Computed values

formula	space group	theory	remark	result
YCdInO4	R3m	PBEsol	doubtful	hole effective mass (harmonic mean over directions) 1.878 mₑ
ScInPbI6	P312	LDA	-	hole effective mass (harmonic mean over directions) 1.303 mₑ; Hill shear modulus 5.53 GPa; aggregate Young's modulus Y (VRH) 15.21 GPa; stiffness matrix element C11 31.54 GPa; stiffness matrix element C12 21.89 GPa
SrGeTe2	R-3m	WC	-	hole effective mass (harmonic mean over directions) 0.517 mₑ
KPbSb	P63mc	LAK	-	hole effective mass (harmonic mean over directions) 0.336 mₑ
Mg3NBi	Pm-3m	WC	-	hole effective mass (harmonic mean over directions) 0.116 mₑ
Ti2ZrNi4Sb4	I-42m	r2SCAN	doubtful	hole effective mass (harmonic mean over directions) 0.828 mₑ
Y3GaAl2N6	P3m1	r2SCAN+SOC	-	hole effective mass (harmonic mean over directions) 2.054 mₑ
RbSbTe2	R-3m	PBEsol	doubtful	hole effective mass (harmonic mean over directions) 0.849 mₑ
CsIBr2	P63/mmc	BEEF-vdW	doubtful: it relaxed to a cell whose proportions differ from the given one's by over 8%	hole effective mass (harmonic mean over directions) 2.464 mₑ; stiffness matrix element C11 6.23 GPa; stiffness matrix element C12 4.77 GPa; stiffness matrix element C13 6.11 GPa; stiffness matrix element C33 11.34 GPa
NaCaP	F-43m	PBEsol	doubtful	hole effective mass (harmonic mean over directions) 3.347 mₑ
LiAg3TiSeS3	R3m	PBEsol+U	-	hole effective mass (harmonic mean over directions) 0.619 mₑ; Hill shear modulus 12.85 GPa; aggregate Young's modulus Y (VRH) 34.37 GPa; highest Γ-point phonon frequency of the simulation cell 356.4 cm^-1; Voigt-Reuss-Hill Poisson ratio ν_VRH 0.338; polycrystalline longitudinal sound velocity 3.428 km/s
Rb2TeCl6	I4/m	PBEsol	doubtful	hole effective mass (harmonic mean over directions) 2.034 mₑ
Cs2SnCl5I	I4mm	PBEsol+D3	-	hole effective mass (harmonic mean over directions) 0.984 mₑ
BaTeI	Immm	r2SCAN	doubtful	hole effective mass (harmonic mean over directions) 1.333 mₑ
BaSbH	R3m	r2SCAN-L	-	hole effective mass (harmonic mean over directions) 0.288 mₑ
Cs2SrZnI2Br4	I4/mmm	r2SCAN	-	hole effective mass (harmonic mean over directions) 1.176 mₑ
MgZnSe2	R3m	PBEsol	-	hole effective mass (harmonic mean over directions) 0.309 mₑ; Hill shear modulus 19.75 GPa; aggregate Young's modulus Y (VRH) 52.95 GPa; stiffness matrix element C11 87.48 GPa; stiffness matrix element C12 40.88 GPa
RbCs3KF5	Cm	PBEsol	doubtful	hole effective mass (harmonic mean over directions) 4.554 mₑ
GeGaSbSe	P3m1	r2SCAN+D3(BJ)	-	hole effective mass (harmonic mean over directions) 0.258 mₑ
Mg2Ga2S2Se3	P-3m1	MGGAC	-	hole effective mass (harmonic mean over directions) 0.654 mₑ
BeCd3S2Se2	R3m	PBEsol	-	hole effective mass (harmonic mean over directions) 0.318 mₑ; Hill shear modulus 18.83 GPa; aggregate Young's modulus Y (VRH) 51.15 GPa; stiffness matrix element C11 83.12 GPa; stiffness matrix element C12 43.72 GPa
CsKGa2S4	I422	r2SCAN-L	-	hole effective mass (harmonic mean over directions) 0.836 mₑ
RbCdSbF6	P312	r2SCAN	doubtful	hole effective mass (harmonic mean over directions) 5.713 mₑ
Sn2HfO4	P42/mbc	PBEsol	-	hole effective mass (harmonic mean over directions) 1.200 mₑ; Hill shear modulus 15.28 GPa; aggregate Young's modulus Y (VRH) 42.20 GPa; stiffness matrix element C11 63.88 GPa; stiffness matrix element C12 63.17 GPa